Calculated properties

Cd4MgZn3O8 (P1) was studied in HSEsol (remark: doubtful: it includes the strain energy of another functional's geometry), where its alloy formation enthalpy from the Cm parent compounds CdZnO2 and CdMgO2 equals -1.341 meV/atom. Cd2MgZnO4 (P1) was studied in LDA (remark: doubtful: it includes the strain energy of another functional's geometry), where its alloy formation enthalpy from the Cm parent compounds CdZnO2 and CdMgO2 equals 0.754 meV/atom. Cd4Mg3ZnO8 (P1) was studied in WC (remark: doubtful: it includes the strain energy of another functional's geometry), where its alloy formation enthalpy from the Cm parent compounds CdZnO2 and CdMgO2 equals -0.632 meV/atom.